Computed values

crystal, symmetry, system, theory, remark, result
TiSn₂SiO₈, P3m1, -, GGA-PBE, -, hole effective mass (harmonic mean over directions) 3.060 m_0
Rb₂CdCl₄, I4/mmm, -, PBE+D3(BJ), -, hole effective mass (harmonic mean over directions) 0.773 m_0
CdZnNbVO₇, P1, -, GGA-PBE, -, hole effective mass (harmonic mean over directions) 2.539 m_0; Voigt–Reuss–Hill shear modulus 27.51 GPa; Young's modulus E in the Hill approximation 73.79 GPa; maximum phonon frequency at Γ (simulation cell) 909.1 cm^-1; Poisson's ratio (Voigt–Reuss–Hill average) 0.341; polycrystalline P-wave velocity 5.037 km/s
ordered In₀.₂Ga₀.₄Al₀.₄Sb, R3m, -, r²SCAN, -, hole effective mass (harmonic mean over directions) 0.084 m_0
ordered InSe₀.₅S₀.₅, R3m, -, PBE+D3(BJ), -, hole effective mass (harmonic mean over directions) 0.212 m_0
Ge₂PBr, Pmn2₁, -, LDA, -, hole effective mass (harmonic mean over directions) 0.409 m_0; Voigt–Reuss–Hill shear modulus 23.13 GPa; Young's modulus E in the Hill approximation 56.36 GPa; Poisson's ratio (Voigt–Reuss–Hill average) 0.218
YInGa₃Al₃N₈, Pm, -, GGA-PBE, doubtful, hole effective mass (harmonic mean over directions) 1.109 m_0
beta-PbO, Pbcm, "2D sheet, 1 layer thick", revPBE+D3(BJ), -, hole effective mass (harmonic mean over directions) 1.243 m_0
Sc3Al2InN6, Cm, -, vdW-DF-cx, -, hole effective mass (harmonic mean over directions) 0.583 m_0
Al₄BSbAs₄, Imm2, -, PBE+D4, -, hole effective mass (harmonic mean over directions) 0.222 m_0
ordered W₀.₇₅Mo₀.₂₅SeTe₀.₅S₀.₅, Pm, -, GGA-PBEsol, -, hole effective mass (harmonic mean over directions) 0.855 m_0
MnS₂, P1̄, "2D sheet, N = 2 layers", LDA, -, hole effective mass (harmonic mean over directions) 9.146 m_0
Sc₄SbAs₃Se₈Te₄, R3m, -, LDA, -, hole effective mass (harmonic mean over directions) 0.151 m_0; enthalpy of mixing ΔH_mix from the R3m end members ScSbSe₂Te and ScAsSe₂Te 2.904 meV/atom
ordered MoS₁.₅Se₀.₅, P2₁/m, "2D sheet, N = 2 layers", LDA, -, hole effective mass (harmonic mean over directions) 1.440 m_0
V₃NbO₁₀, Amm2, -, WC, doubtful, hole effective mass (harmonic mean over directions) 1.799 m_0
InSbSe₃, R3m, "2D sheet, N = 2 layers", PBE+D3(BJ), -, hole effective mass (harmonic mean over directions) 0.472 m_0